Simulation summary

Within DFT-PBEsol, ZrSSe (Pnma) is found to have a mean atomic volume of 21 Å^3/atom.